crystal; space group; system; method; remark; result
a-Al2O3/a-InGa3Zn2O8 stack; -; "O atom (bonded to 3 Al at 1.77 to 1.84 Å; 3.1 Å from the defect's centre; 3.4 Å into the amorphous Al2O3 from the interface) at an O vacancy (charge 0; 1.2 Å into the amorphous Al2O3 from the interface) in a stack"; r2SCAN ΔSCF on HSE06 geometries; "atoms' shifts narrowly missed their lab check; one small model of the interface; includes a wider rearrangement of the stack; atoms move off their sites"; O 1s BE shift vs. the same atom without the defect 0.38 eV
amorphous In-Zn-O with In:Zn = 1:3; -; "O atom (neighbours Zn at 1.91 Å (which has 3 O), Zn at 1.97 Å (4 O), Zn at 2.02 Å (4 O), Zn at 2.03 Å (4 O); 2.91 Å from the defect) at an O vacancy holding one H (charge +1; as H on metal; the missing O was bonded to 1 In and 3 Zn; nearest metals Zn at 1.8 Å, Zn at 2.0 Å, In at 2.4 Å, Zn at 2.5 Å and Zn at 3.0 Å)"; HSE06 ΔSCF on r2SCAN geometries; "not checked against measurements; a learned potential made the glass; without the cell's charged background, about 0.2 eV higher per unit of positive charge"; ΔBE(O 1s) relative to the O mean in the defect-free film 0.28 eV
ordered Hf0.5Zr0.5O2; Pc; carbon–silicon defect pair (CO–SiHf), polar orthorhombic phase, Hf and Zr in alternate (001) planes, charge +2, on the O site with 2 Hf at 2.12 to 2.24 Å and 2 Zr at 2.15 to 2.26 Å, atom: O with 1 Si at 1.69 Å, 1 Zr at 2.19 Å and 1 Hf at 2.25 Å, 1.7 Å from the defect; PBEsol ΔSCF on r2SCAN geometries; such values missed their lab check; "O 1s XPS chemical shift vs. the equivalent site in the defect-free crystal 0.83 eV; O 1s binding energy minus its site-averaged value in the defect-free lattice 0.60 eV"
a-ZrO2/a-Al2O3 stack; -; "O atom (bonded to 4 Zr at 2.15 to 2.68 Å; 5.1 Å from the defect's centre; 5.1 Å into the amorphous ZrO2 from the other interface) at an O vacancy (charge 0; 5.6 Å into the amorphous ZrO2 from the interface) in a stack"; r2SCAN ΔSCF on HSE06 geometries; "atoms' shifts narrowly missed their lab check; one small model of the interface"; O 1s BE shift vs. the same atom without the defect -0.09 eV
GeO2 film on the Ge(001) substrate in model 2; -; "O atom (bonded to 2 Ge at 1.73 to 1.78 Å with an angle of 125°; 3.7 Å from the defect's centre; 1.7 Å into the amorphous GeO2 from the interface) at a Ge dangling bond (backed by three Ge) (charge -1; 0.3 Å into the amorphous GeO2 from the interface) in a stack"; HSE06 ΔSCF; "atoms' shifts narrowly missed their lab check; one small model of the interface"; O 1s core-electron binding energy shift (ΔCEBE), zeroed at the interior average of the amorphous GeO2 film without the defect -1.16 eV
a-HfO2/a-Al2O3 stack; -; "O atom (bonded to 3 Hf at 2.03 to 2.18 Å; 3.8 Å from the defect's centre; 3.9 Å into the amorphous HfO2 from the interface) at an O vacancy (charge -2; 0.5 Å into the amorphous HfO2 from the interface) in a stack"; r2SCAN ΔSCF on HSE06 geometries; "atoms' shifts narrowly missed their lab check; one small model of the interface; includes a wider rearrangement of the stack"; O 1s core-electron binding energy shift (ΔCEBE), zeroed at the interior average of the amorphous HfO2 film without the defect -0.42 eV
TaN(001)/m-HfO2(001)/TaN(001) stack; -; "O atom (bonded to 2 Hf at 2.00 to 2.20 Å and 1 Ta at 2.02 Å; 3.7 Å from the defect's centre; 1.8 Å into the monoclinic HfO2(001) from the electrode's outer plane) at Al on Hf's site (3.2 Å into the monoclinic HfO2(001) from the electrode's outer plane) in a stack"; PBEsol ΔSCF on r2SCAN geometries; "atoms' shifts narrowly missed their lab check; one small model of the interface; the stack has a lower, rebuilt form; includes a wider rearrangement of the stack; atoms move off their sites; the shift's zero is unsure by a few tenths of an eV"; "O 1s binding energy shift referenced to the average in defect-free monoclinic HfO2(001) at 3–5.5 Å from the metal -0.61 eV; O 1s ΔBE, initial-state part (ref. mean line 3–5.5 Å from the metal in defect-free m-HfO2(001)) -0.54 eV; O 1s ΔBE, final-state part (ref. mean line 3–5.5 Å from the metal in defect-free m-HfO2(001)) -0.07 eV"
baddeleyite-type HfO2; -; strontium–hydrogen defect pair (Sr_Hf–H_i), charge -1, atom: O with 1 H at 0.97 Å, 2 Hf at 2.10 to 2.20 Å, 1 Sr at 2.35 Å and 1 O at 2.54 Å, 1.0 Å from the defect; HSE06 ΔSCF on r2SCAN geometries; such values missed their lab check; "O 1s XPS chemical shift vs. the equivalent site in the defect-free crystal 1.72 eV; O 1s binding energy minus its site-averaged value in the defect-free lattice 1.46 eV"
amorphous In-Ga-O with In:Ga = 1:1; -; "O atom (of a hydroxyl; neighbours Ga at 2.09 Å (which has 4 O), In at 2.40 Å (6 O), In at 2.40 Å (6 O); H at 0.973 Å; 0.97 Å from the defect) at interstitial H (charge -1; as a hydroxyl; nearest metals Ga at 2.6 Å, In at 2.6 Å, In at 2.6 Å, Ga at 3.1 Å and In at 3.2 Å)"; r2SCAN ΔSCF; "a learned potential made the glass; it may ionize in a larger cell; metals trap two of the electrons, and in HSE06 such forms are almost never as stable as charge +1; includes a lasting rearrangement of the glass; without the cell's charged background, about 0.2 eV higher per unit of positive charge"; ΔBE(O 1s) relative to the O mean in the defect-free film 0.70 eV
W(110)/monoclinic HfO2(010)/W(110) with an excess of 5.6 O atoms nm⁻²; -; "added O atom (bonded to 3 W at 2.07 to 2.19 Å and 2 Hf at 2.28 to 2.78 Å; 1.3 Å outside the electrode's outer plane) at interstitial O (1.3 Å outside the electrode's outer plane) in a stack"; r2SCAN ΔSCF; "atoms' shifts narrowly missed their lab check; one small model of the interface; the shift's zero is unsure by a few tenths of an eV"; O 1s binding energy shift referenced to the average in defect-free monoclinic HfO2(010) at 3–5.5 Å from the metal 0.04 eV
hydroxylated anatase TiO2(001), with 4.7 terminal OH per nm²; -; O atom (bonded to P, and to Ti of the surface) of intact adsorbed BuPO3H2, coverage 0.78 per nm²; r2SCAN ΔSCF on r2SCAN+rVV10 geometries; "not checked against measurements; the real surface's full reconstruction is left out"; "core-level O 1s binding-energy shift (relative to O bonded to P in gaseous BuPO3H2) 0.30 eV; initial-state part of the O 1s shift (relative to O bonded to P in gaseous BuPO3H2) 2.06 eV; final-state (screening) part of the O 1s shift (relative to O bonded to P in gaseous BuPO3H2) -1.76 eV"
compressively strained SiO2/Si(001) (1.5% biaxial); -; "O atom (bonded to 2 Si at 1.65 to 1.68 Å with an angle of 137°; 2.9 Å from the defect's centre; 0.5 Å into the Si from the interface) at a Si vacancy (charge 0; 2.1 Å into the Si from the interface) in a stack"; HSE06 ΔSCF; "atoms' shifts narrowly missed their lab check; one small model of the interface"; O 1s BE shift vs. the same atom without the defect -0.22 eV
TiN(111) with a full NH adlayer extending the nitrogen sublattice; -; "O atom (bonded to C and Hf; accepting an H bond from N; one of 4 alike) of intact adsorbed Hf(OMe)4, adsorption density 1.08 nm⁻²"; r2SCAN ΔSCF on r2SCAN+rVV10 geometries; "not checked against measurements; an idealized termination; the hole is probably overscreened in this small cell"; "core-level O 1s binding-energy shift (relative to O bonded to C and Hf in gaseous Hf(OMe)4, after adding the adsorbate-free surface's work function) -3.78 eV; final-state (screening) part of the O 1s shift (relative to O bonded to C and Hf in gaseous Hf(OMe)4, after adding the adsorbate-free surface's work function) -1.67 eV"
amorphous In-Ga-O with In:Ga = 3:1; -; O atom (neighbours In at 2.12 Å (which has 5 O), In at 2.15 Å (5 O), In at 2.21 Å (5 O), In at 2.58 Å (7 O)), no defects, quench #5; LAK ΔSCF on r2SCAN geometries; "not checked against measurements; a learned potential made the glass"; ΔBE(O 1s) relative to the O mean in the defect-free film -0.58 eV
Al2O3-covered Si(001); -; "O atom (bonded to 1 H at 0.99 Å and 2 Al at 1.78 to 1.79 Å; bonded to the added H; 2.1 Å into the amorphous Al2O3 from the interface) at interstitial H (charge +1; 1.5 Å into the amorphous Al2O3 from the interface) in a stack"; HSE06 ΔSCF; "atoms' shifts narrowly missed their lab check; one small model of the interface"; O 1s BE shift vs. the same atom without the defect 3.95 eV
β-Ga2O3; -; sulfur–zinc defect pair (SO–ZnGa), charge +1, on the O site with 3 Ga at 1.84 to 1.94 Å and the Ga site with 6 O at 1.94 to 2.07 Å, atom: O with 1 S at 1.71 Å and 2 Ga at 1.96 to 2.18 Å, 1.7 Å from the defect; PBEsol ΔSCF on r2SCAN geometries; such values missed their lab check; "O 1s XPS chemical shift vs. the equivalent site in the defect-free crystal 1.88 eV; O 1s binding energy minus its site-averaged value in the defect-free lattice 1.66 eV"